LiMnPdSn in F-43m | r²SCAN | heat of formation: -0.49 eV/atom
Ta₂CCl₂ in #166, spin polarisation off | r2SCAN+rVV10 | heat of formation: -1.06 eV/atom
Li2CaSiO4 in I-42m | r²SCAN | heat of formation: -2.91 eV/atom
MoAuKS₄ in #82 | r²SCAN | heat of formation: -0.70 eV/atom
post-perovskite MgGeO₃ | PBE0 | heat of formation: -2.08 eV/atom [expt.: MgGeO3 (phase not stated): formation enthalpy = -1208.3 kJ/mol (298 K)]
PuLaBa₂O₆ in #225 | r²SCAN | heat of formation: -3.23 eV/atom
Ru₂Sm₅ in #15 | GGA-PBE | heat of formation: -0.25 eV/atom
CaCoSi2O6 in C2/c | GGA-PBE | heat of formation: -2.43 eV/atom
CaNb3O6 in P6322 | r²SCAN | heat of formation: -2.85 eV/atom
Bi₂PbS₄ in #166 | r2SCAN+rVV10 | heat of formation: -0.49 eV/atom
BaIr2Ge2 in I4/mmm | r²SCAN | heat of formation: -0.70 eV/atom
NaOCN in #14 | GGA-PBE | heat of formation: -0.95 eV/atom
GaCsF₄ in #141 | HSE | heat of formation: -2.85 eV/atom
CsAlF4 in I41/a | r2SCAN+rVV10 | heat of formation: -3.60 eV/atom
RhAs₂O₆ in #12 | r²SCAN | heat of formation: -1.09 eV/atom
RhSc₃O₆ in #148 | r2SCAN+rVV10 | heat of formation: -3.16 eV/atom
Mn(OH)Cl in P63mc | r2SCAN+U | heat of formation: -1.57 eV/atom
AlRh₄FeSc₂B₂ in #127 | r²SCAN | heat of formation: -0.90 eV/atom
AlF₃ in #136 | GGA-PBEsol | heat of formation: -3.51 eV/atom [expt.: AlF3 (hexagonal, R-3c): formation enthalpy = -1510.4 kJ/mol (298 K)]
BaHfN2 in P4/nmm | r²SCAN | heat of formation: -1.57 eV/atom
YEuLi₂O₄ in #4 | r²SCAN | heat of formation: -2.91 eV/atom
V₅AlO₁₀ in #2 | r2SCAN+U | heat of formation: -2.64 eV/atom
LaPdGa in Pnma | r²SCAN | heat of formation: -0.89 eV/atom
brownmillerite-type FeMnCa₂O₅ | r2SCAN+U+rVV10 | heat of formation: -2.55 eV/atom
Hf₂BiNaO₆ in #44 | HSE | heat of formation: -2.68 eV/atom
VScGdB₆ in #51 | GGA-PBE | heat of formation: -0.72 eV/atom
NbLi₂NaO₄ in #152 | HSE | heat of formation: -2.40 eV/atom
CuCaSrH₆ in #216 | r²SCAN | heat of formation: -0.34 eV/atom
Pt₄ScCe in #216 | r²SCAN | heat of formation: -1.06 eV/atom
MgPSe₃ in #148 | r2SCAN+rVV10 | heat of formation: -0.73 eV/atom
NiTl₃Cl₅ in #63 | r2SCAN+U | heat of formation: -1.09 eV/atom
Si₃As₄O₁₂ in #146 | r²SCAN | heat of formation: -2.03 eV/atom